Simulation summary

compound & symmetry & method & result \\
\hline
KFeO2 & Ima2 & r2SCAN+U & maximum altermagnetic splitting ΔE$_{max}$ 0.29 eV; mean altermagnetic band splitting 0.047 eV; energy by which the lowest altermagnetic ordering is favored over its best non-AM competitor 81.5 meV per magnetic atom \\
LiTl$_{2}$MoF$_{6}$ & Fm$\bar{3}$m, No. 225 & r2SCAN+U & density 7.11 g cm⁻³; formation energy ΔE$_{cp}$ relative to the most competing phases -14 meV per atom \\